formula & symmetry & case & method & result & observed \\
\hline
spinel cadmium chromite & Fd-3m, No. 227 & - & r2SCAN+rVV10 & ρ 5.89 g cm⁻³; energy above the convex hull of competing phases -21 meV per atom; E$_{coh}$ per atom 5.06 eV/atom & density = 5.79 g/cm³ (cubic, 290 K) \\
SnGe$_2$S$_6$ & Fdd2, No. 43 & - & DFT (PBE) & ρ 2.70 g cm⁻³; energy above the convex hull of competing phases 18 meV per atom; E$_{coh}$ per atom 3.56 eV/atom & - \\
SrCm$_2$HfO$_6$ & P2$_1$, No. 4 & - & r2SCAN meta-GGA & ρ 9.68 g cm⁻³; energy above the convex hull of competing phases 56 meV per atom; E$_{coh}$ per atom 6.80 eV/atom & - \\
cesium manganese fluoride (Cs$_7$Mn$_2$F$_{11}$) & I4/mmm, No. 139 & - & r2SCAN+U & ρ 4.70 g cm⁻³; energy above the convex hull of competing phases 2 meV per atom & - \\
intermetallic Ni$_5$CuGa$_2$Al$_2$ & R-3m, No. 166 & no spin & r2SCAN meta-GGA & ρ 7.87 g cm⁻³; E$_{coh}$ per atom 4.45 eV/atom; D(E$_F$) 0.47 per eV per atom & - \\
LiAgTe & P4/nmm & - & r2SCAN+rVV10 & ρ 5.77 g cm⁻³; E$_{coh}$ per atom 3.02 eV/atom & - \\
intermetallic Mn$_2$CoNi & Imm2, No. 44 & - & r2SCAN meta-GGA & ρ 7.79 g cm⁻³; energy above the convex hull of competing phases 115 meV per atom; E$_{coh}$ per atom 4.10 eV/atom; D(E$_F$) 0.55 per eV per atom & - \\
VCl3 & P63/mcm & - & r2SCAN+U+rVV10 & ρ 2.73 g cm⁻³; energy above the convex hull of competing phases 45 meV per atom & VCl3 (R-3): density = 2.87 g/cm³ (X-ray density) \\
MgAl2H8 & P1 & - & vdW-DF-cx & ρ 1.30 g cm⁻³; energy above the convex hull of competing phases 73 meV per atom & MgAl2H8 (P-3m1): density = 1.1 g/cm³ \\
intermetallic LiPdSn$_4$ & I4/mcm, No. 140 & - & r2SCAN meta-GGA & ρ 7.40 g cm⁻³; E$_{coh}$ per atom 3.36 eV/atom; D(E$_F$) 0.35 per eV per atom & - \\
intermetallic LuAu$_3$ & Pmmn, No. 59 & - & r2SCAN meta-GGA & ρ 16.71 g cm⁻³; energy above the convex hull of competing phases -8 meV per atom; E$_{coh}$ per atom 4.39 eV/atom; D(E$_F$) 0.33 per eV per atom & - \\
LuCuW2O8 & P-1 & - & r2SCAN meta-GGA & ρ 8.08 g cm⁻³; energy above the convex hull of competing phases 11 meV per atom; E$_{coh}$ per atom 6.32 eV/atom & - \\
FeI2 & Ibam & - & r2SCAN+rVV10 & ρ 4.80 g cm⁻³; E$_{coh}$ per atom 2.96 eV/atom & FeI2 (P-3m1): density = 5.31 g/cm³ (given as specific gravity), cohesive energy = 2.47 eV per atom (heats of formation) \\
intermetallic HfBeBi & R-3m, No. 166 & - & r2SCAN meta-GGA & ρ 10.18 g cm⁻³; energy above the convex hull of competing phases 89 meV per atom; E$_{coh}$ per atom 4.30 eV/atom; D(E$_F$) 0.53 per eV per atom & - \\
potassium silver telluride (KAgTe) & P6$_3$/mmc, No. 194 & - & r2SCAN meta-GGA & ρ 4.78 g cm⁻³; energy above the convex hull of competing phases -47 meV per atom; E$_{coh}$ per atom 2.77 eV/atom & - \\
Cr$_4$Sb$_3$AsO$_{16}$ & Fmmm, No. 69 & - & r2SCAN+U & ρ 5.97 g cm⁻³; energy above the convex hull of competing phases 20 meV per atom & - \\
cesium palladium bromide (Cs$_3$PdBr) & Cmcm, No. 63 & - & optB86b-vdW & ρ 4.17 g cm⁻³; energy above the convex hull of competing phases 88 meV per atom & - \\
intermetallic ScNi$_4$Al & P4/mmm, No. 123 & - & r2SCAN meta-GGA & ρ 6.96 g cm⁻³; E$_{coh}$ per atom 4.84 eV/atom; D(E$_F$) 0.252 per eV per atom & - \\
K$_5$IO$_6$ & Cm, No. 8 & - & r2SCAN meta-GGA & ρ 3.38 g cm⁻³; E$_{coh}$ per atom 3.25 eV/atom & - \\
intermetallic DyPdSn & Pnma, No. 62 & - & DFT (PBE) & ρ 9.62 g cm⁻³; energy above the convex hull of competing phases 16 meV per atom; D(E$_F$) 0.48 per eV per atom & - \\
VMo2Re & Immm & - & r2SCAN meta-GGA & ρ 12.08 g cm⁻³; energy above the convex hull of competing phases 42 meV per atom; E$_{coh}$ per atom 6.05 eV/atom; D(E$_F$) 0.51 per eV per atom & - \\
silver manganese chloride (Ag$_2$MnCl$_4$) & P-3m1, No. 164 & - & r2SCAN+U+rVV10 & ρ 4.13 g cm⁻³; energy above the convex hull of competing phases 86 meV per atom & - \\
rhodium tin silicide (Rh$_{16}$Sn$_6$Si$_7$) & Fm-3m, No. 225 & - & r2SCAN meta-GGA & ρ 9.84 g cm⁻³; energy above the convex hull of competing phases 180 meV per atom; E$_{coh}$ per atom 5.33 eV/atom; D(E$_F$) 0.38 per eV per atom & - \\
K2Mn(BO3)2 & R-3m & - & r2SCAN+rVV10 & ρ 3.39 g cm⁻³; energy above the convex hull of competing phases 59 meV per atom; E$_{coh}$ per atom 5.52 eV/atom & - \\